First-principles data

| Crystal | Space group | Case | Method | Remark | Result |
|---|---|---|---|---|---|
| SrMgCu₂Ag₂ | P3̄m1 | - | PET-OMAD-S (machine-learned potential) | - | V/N 20.0 Å^3/atom |
| Cs₂NbOCl₅ | I4mm | - | PBEsol | - | calculated bandgap energy 2.09 eV |
| CuHg2GaSe4 | I-42m | - | PET-OMAD-S (machine-learned potential) | - | V/N 24.9 Å^3/atom |
| NaHClBr | Cm | (100)-plane biaxial strain: -0.75% | r²SCAN+D3(BJ) | - | static k value 7.2 |
| Ruddlesden-Popper Sr3Fe2O6 | I4/mmm | - | MS0 | not the ground state | D(E) averaged from about 0.4 eV below to about 0.4 eV above EF 0.223 states/eV per atom; spin polarisation in the vicinity of the Fermi level -32.87 %; largest local magnetic moment (spin contribution) 2.715 μB |
| CuCo₅ | P6̄2m | - | PBEsol | without LO-TO splitting | highest phonon wavenumber at q = 0 (without LO–TO splitting) 300 cm⁻¹ |
| Mn₄Al₃Si | P4/mmm | (001)-plane biaxial strain: +2.25% | PBEsol | - | V/N 12.1 Å^3/atom |
| Ca₄O₃ | P4̄3m | - | r2SCAN | - | E_form -2.50 eV atom⁻¹ |